Calculated properties

At the GGA-PBE level, Hg substituting for Na in ilmenite NaBiO3 (space group R-3) (1 in 6) shows an energy of substitution of 2.64 eV.
According to SevenNet-l3i5 (machine-learned potential), the (11-20) NbSiC2 surface (space group R3m, no. 160) (t_film = 9.6 Å) has a surface formation energy of 1.64 J m⁻².